Computed values

orthorhombic CdMgTe2 in Amm2, No. 38, at T = 300 K by r²SCAN+rVV10 -> median group velocity of heat-carrying phonons along the direction of lowest thermal conductivity 0.87 km/s, median lifetime of heat-carrying phonons along the direction of lowest thermal conductivity 54 ps